Calculated properties

* wurtzite-structure AlN containing 12.5 at.% calcium and 12.5 at.% tin relative to total cations, σ = 0, single SQS configuration, Al₃₆Ca₆Sn₆N₄₈: DFT-PBEsol (remark: the same calculation in r2SCAN+rVV10 missed its lab check) k_t² 8.4 %
* melt-quenched amorphous InGaZnO₄ (quench rate 3 K/ps), Ga atom (bonded to 4 O at 1.80 to 1.90 Å) (the lower in coupling of 2 such), melt-quench model no. 1, without defects: HSE06 on r2SCAN geometries (remark: such values missed their lab check; a learned potential made the glass) nuclear quadrupole coupling constant C_Q of ⁷¹Ga 14.3 MHz
* gas-phase dissociative ionization e⁻ + W(O)Me → WO⁺ + CH3 + 2 e⁻: CCSD(T)//ωB97X-D3(BJ) (remark: not checked against measurements) thermochemical onset at 0 K 10.49 eV
* reaction WSF₄(g) → WF₄(g) + S(g): ωB97M-V//ωB97X-D3(BJ) (remark: not checked against measurements) bond dissociation energy D_0 4.63 eV
* OSG (SiCOH) with a Si-CH₂-Si to Si-O-Si ratio of 1:3 (Si₃₂C₁₆O₄₈H₃₂ cell), reaction Si-O + H2 → Si-H + H-O of one molecule with one Si-O bond, in the activated complex for reaction at Si in 4-fold O coordination, cleaving a typical 1.63 Å bond to O that links 2 Si at an angle of 144°: r2SCAN+rVV10 (remark: the glass is a bond-switching model) imaginary vibrational frequency with the remaining glass atoms frozen 607 1/cm, r(Si_attacked–O_leaving) 1.84 angstrom, Si–H attack distance (target atom to the attacking atom of the molecule) 1.68 angstrom, H···H distance (attacking atom of the molecule to transferred atom) 1.28 angstrom, distance of the transferred hydrogen atom from the leaving oxygen atom 1.05 angstrom
* hexagonal wurtzite Al₀.₆₇Sc₀.₃₃N(0001) slab between the N-terminated (111) surfaces of two TaN electrodes shorted together, 8-cation-layer film, minority cations ordered in zigzag chains, NaCl-type TaN electrodes strained to the film's lattice, monodomain, sharp interfaces: TASK on r2SCAN+rVV10 geometries (remark: not checked against measurements; the electrode is strained by up to 5.4%; an electrode reconstructed) internal electric field along the film normal (positive along the polarization) 0.0 MV/cm
* CHCN on the Ni/Si-terminated NiSi(010) surface (b < a < c setting): RPBE//rev-vdW-DF2 (remark: the same calculation in rev-vdW-DF2 missed its lab check) formation energy E_f with respect to gaseous CH₄, NH₃ and H₂ 3.94 eV
* dehydrated a-SiO₂ surface carrying free OH groups (1.4 per nm²) alongside strained, exposed Si atoms, surface O atom (bonded to H and Si, and to Hf of the adsorbate; 0.3 Å below the adsorbate-free surface's top heavy atom) beside intact adsorbed HfBr4, θ = 0.69 nm⁻²: r2SCAN+rVV10 (remark: one small patch, and a learned potential made the glass; the surface is metastable, as it has a lower form; at best metastable, as a reacted form is lower) length of the O–H bond 0.97 angstrom, length of the O–Si bond 1.68 angstrom, bond length between surface O and adsorbate Hf 2.29 angstrom
* gas-phase reaction BMe2(NHEt) → BHMe2 + HN=CHMe: ωB97M(2)//PBE0-D3(BJ) (remark: not checked against measurements) ΔH_298K for the reaction 227.1 kJ/mol
* Ge(001)-(2×1)-H surface with the in-plane lattice strained −3.0% from its unstrained value, reaction H* + H* → H2(g) (recombinative desorption) with one atom from each of two neighbouring top atoms that aren't dimerised (GeH-H and GeH-H), in-plane supercell area 2.41 nm²: r2SCAN+rVV10 transition-state interatomic distance of the H–H bond made in the reaction 0.77 angstrom, transition-state interatomic distance of the Ge–H bond broken in the reaction, smaller of two values 2.56 angstrom, TS bond length of the longer of the two Ge–H bonds that are cleaved 2.56 angstrom, lower bound on ν‡ (imaginary mode, absolute value) 379 1/cm
* gaseous W(OH)2, name: dihydroxotungsten: ωB97X-D3(BJ) (remark: a ground state's spin is unsure) charge on the W atom from Hirshfeld population analysis (HPA) 0.19 e, sum of the O and H Hirshfeld charges in each hydroxo ligand -0.10 e, Hirshfeld spin population on the W atom 2.02, Hirshfeld spin density on each hydroxide ligand -0.01
* the reaction CH3CHO* → CH3CO* + H* on Ir(111): RPBE//rev-vdW-DF2 (remark: not checked against measurements) energy of reaction with all species adsorbed separately -0.96 eV
* elemental silicon (Si), gold–aluminum complex (Au_Si–Al_Si), charge -1, spin 1/2, about Cs symmetry, nucleus: Si with 3 Si at 2.34 to 2.37 Å and 1 Al at 2.43 Å, 4.49 Å from the atom with the most spin, mean of 2 alike: DFT-HSE06 (remark: the isotropic part lacks core polarization) smallest-magnitude principal value of the ²⁹Si hyperfine tensor -12.4 MHz, ²⁹Si A-tensor principal component of second-largest magnitude -12.5 MHz, ²⁹Si A-tensor eigenvalue of greatest magnitude -22.9 MHz
* complexation of aqueous [VOF₂(OH)(H₂O)₂] by HF to form [VOF₃(H₂O)₂] with loss of H₂O: r2SCAN-D4/SMD//B3LYP-D4 with no outer waters (remark: not checked against measurements, and ωB97M-V/SMD's mean absolute error on binding constants is 8.1 log units) log_10 K (25 °C) 4.5
* amorphous ternary oxide containing gallium and zinc in a mole ratio of 1 to 2, O atom (bonded to 2 Ga and 1 Zn at 1.88 to 2.03 Å), melt-quench model no. 2, without defects: HSE06 on r2SCAN geometries (remark: such values missed their lab check; a learned potential made the glass) C_Q(¹⁷O) 5.99 MHz
* hydrolysis of the Si–H bond of SiHF₂-H in water, associative pathway in pure water, 3 extra explicit H2O: LC-ωPBE-D3(BJ)/SMD//B3LYP-D4 (remark: this method missed its lab check; a structure keeps a stray imaginary mode) Gibbs free energy change for forming the intermediate adduct from the separated reactants at 25 °C 17.9 kJ/mol
* antipolar o-Hf₀.₅Zr₀.₅O₂ (Pbca) containing 3.12% Al and 3.12% Ga on a cation basis plus compensating V_O on 1.56% of the O sublattice, σ = 0, single SQS configuration, Hf₁₅Zr₁₅AlGaO₆₃: HSE06 on r2SCAN+rVV10 geometries (remark: not checked against measurements) calculated energy band gap (counting any defect levels) 5.3 eV
* the reactant complex of the gas-phase abstraction AlH(CH3)2 + OH → Al(CH3)2 + H2O, doublet: ωB97X-D3(BJ) S − S(separated reactants) at 298 K and 1 bar -120.1 J/(mol K), r_Al–O (extra reactant–reactant bond) 1.72 angstrom, Al-O MBO (additional reactant–reactant bond) 1.15, net charge of the first reactant fragment from Hirshfeld population analysis 0.26 e, sum of atomic spin populations over the first reactant 0.97
* the reaction CH3CH2C* → CH3CHC* + H* on Ru(10-15): harmonic transition-state theory on RPBE//rev-vdW-DF2 log10(k1/s⁻¹), forward step, T = 200 °C 10.3, log10(k1/s⁻¹), forward step, T = 300 °C 10.7, log10(k1/s⁻¹), forward step, T = 400 °C 11.0, common logarithm of the rate constant of the back reaction in s⁻¹ per site, at 300 °C and unit coverages 7.8
* gas-phase ligand-exchange reaction SiH(CH₃)₃ + SiH₂Cl₂ → SiHCl(CH₃)₂ + SiH₂ClCH₃: transition-state theory with Eckart tunneling on ωB97M-V//ωB97X-D3(BJ) (remark: not checked against measurements) log₁₀ of the rate coefficient in cm³ molecule⁻¹ s⁻¹ at 100 °C in the high-pressure limit -46.4, log₁₀ of the rate coefficient in cm³ molecule⁻¹ s⁻¹ at 200 °C in the high-pressure limit -39.8, log₁₀ of the rate coefficient in cm³ molecule⁻¹ s⁻¹ at 300 °C in the high-pressure limit -35.5, log₁₀ of the rate coefficient in cm³ molecule⁻¹ s⁻¹ at 400 °C in the high-pressure limit -32.4
* a-In–Ga–Zn–O with cation ratio In:Ga:Zn = 4:1:1, In atom (bonded to 5 O at 2.04 to 2.31 Å), melt-quench model no. 2, without defects: LAK on r2SCAN geometries (remark: such values missed their lab check, which had only other elements; a learned potential made the glass) ¹¹⁵In nuclear quadrupole coupling constant (C_Q) -170 MHz
* AcOOH-mediated oxidation of the silicon model compound SiH(OH)₂–SiH₃ at its Si–Si bond in water, reactants plus 3 explicit H2O, etchant conc. 1 M, multistep oxidative route: ωB97M-V/SMD//B3LYP-D4 (remark: this method missed its lab check) ΔE_elec of the reactant complex vs. separated reactants -44.2 kJ/mol, E_elec rel. to isolated reactants (TS1, Si-O formation/H transfer) 7.5 kJ/mol, Eel(adduct intermediate) − Eel(separated reactants) 1.3 kJ/mol, electronic energy of the second transition state relative to the separated reactants (Si-O forms, Si-Si breaks, O-O breaks and H transfer) 6.9 kJ/mol, electronic energy of the post-reaction complex with respect to the separated reactants -609.1 kJ/mol
* amorphous In-Ga-Zn oxide (In:Ga:Zn = 4:2:3), In atom (bonded to 5 O; to 6 O without the defect; 3.88 Å from the defect) at an O vacancy holding one H (charge +1; as H on metal; the missing O was bonded to 1 In, 1 Ga and 1 Zn; nearest metals Ga at 2.0 Å, Zn at 2.0 Å, In at 2.2 Å, In at 3.2 Å and In at 3.3 Å): DFT-r2SCAN (remark: not checked against measurements; a learned potential made the glass; includes a lasting rearrangement of the glass; without the cell's charged background, about 0.2 eV higher per unit of positive charge; with the core hole its sign may differ) initial-state In 1s core-level binding energy shift relative to the In average in the defect-free film -0.19 eV, initial-state In 1s core-level binding energy shift relative to the same atom in the defect-free structure -0.20 eV
* HfZrO4 in Pc, Y on Hf's site next to interstitial H, polar orthorhombic phase, Hf and Zr in alternate (001) planes, charge -2, C1 symmetry, local vibrational mode: the 3rd highest of 3: DFT-r2SCAN harmonic vibrational frequency 1117 1/cm, harmonic frequency with the defect's H replaced by D 828 1/cm